RPBE//rev-vdW-DF2 run on Ni(s) formation from Ni(CH2CHCH2)2(g) and 12 O3(g) with 6 CO2(g), 5 H2(g) and 12 O2(g) as by-products (remark: this method missed its lab check, putting depositions too far uphill) finished: electronic reaction energy ΔE_r = -41.74 eV, free energy of reaction, ΔG_r, at 200 °C and a partial pressure of 1 bar for each gas = -48.58 eV, free energy of reaction, ΔG_r, at 300 °C and a partial pressure of 1 bar for each gas = -49.88 eV, free energy of reaction, ΔG_r, at 400 °C and a partial pressure of 1 bar for each gas = -51.17 eV
rev-vdW-DF2 run on HfF4(g) + 3 SiCl4(g) + 6 H2(g) → HfSi(s) + 2 SiF2(g) + 12 HCl(g) (remark: this method missed its lab check, putting depositions too far uphill) finished: electronic reaction energy ΔE_r = 11.84 eV, free energy of reaction, ΔG_r, at 200 °C and a partial pressure of 1 bar for each gas = 8.56 eV, free energy of reaction, ΔG_r, at 300 °C and a partial pressure of 1 bar for each gas = 7.88 eV, free energy of reaction, ΔG_r, at 400 °C and a partial pressure of 1 bar for each gas = 7.22 eV
r²SCAN+rVV10//rev-vdW-DF2 run on reaction Ti(CH3)2Cp2(g) + 2 SiH3CH3(g) → TiSi2(s) + 2 CpH(g) + 4 CH4(g) (remark: this method missed its lab check, putting depositions too far uphill) finished: electronic reaction energy ΔE_r = -1.77 eV, free energy of reaction, ΔG_r, at 200 °C and a partial pressure of 1 bar for each gas = -3.28 eV, free energy of reaction, ΔG_r, at 300 °C and a partial pressure of 1 bar for each gas = -3.65 eV, free energy of reaction, ΔG_r, at 400 °C and a partial pressure of 1 bar for each gas = -4.00 eV
rev-vdW-DF2 run on reaction MoH2Cp2(g) + 26/3 O3(g) → Mo(s) + 10 CO2(g) + 6 H2O(g) (remark: this method missed its lab check, putting depositions too far uphill) finished: electronic reaction energy ΔE_r = -66.39 eV, free energy of reaction, ΔG_r, at 200 °C and a partial pressure of 1 bar for each gas = -70.07 eV, free energy of reaction, ΔG_r, at 300 °C and a partial pressure of 1 bar for each gas = -70.96 eV, free energy of reaction, ΔG_r, at 400 °C and a partial pressure of 1 bar for each gas = -71.83 eV